Computed values

At the PET-OMat-S (machine-learned potential) level, Ti2TaNi2Al11 (P4mm) shows an average volume per atom of 15.0 A^3/atom.
At the PW91 level, NbZrTi2O8 (I-4m2) (remark: doubtful: it includes the strain energy of another functional's geometry) shows a ΔE_f of -2.92 eV/atom.
At the DFT (PBE) level, a freestanding sheet of CdSnO2 shows a mean 2D Young's modulus of 18.51 N/m.
At the r2SCAN meta-GGA level, Al2MoO6 (P42/mnm) shows an orientationally averaged effective hole mass (harmonic average) of 1.718 m_0, an isotropic shear modulus μ (Hill approximation) of 136.0 GPa, a VRH Young's modulus of 341.8 GPa, an elastic constant C11 of 321.6 GPa and an elastic constant C12 of 199.0 GPa.